{"compound": "methylated amorphous SiO2 with 2.8 Si-CH3/nm² and 1.4 OH/nm² (model of SiOCH)", "system": "tricarbonyl(trimethylenemethane)ruthenium adsorbed on a full inhibitor layer of (dimethylamino)dimethyl(3,3,3-trifluoropropyl)silane (bound by SiMe2(C2H4CF3)(NMe2) + H* → SiC5H10F3* + C2H7N; 0.7 per nm²), 1.45 nm² cell", "method": "HSE06-D3(BJ)//r2SCAN+rVV10", "remark": "not checked against measurements; one patch of a glass that a learned potential made; the slab may have a lower form", "molecular ΔE_ads (negative for binding) [eV]": -0.63}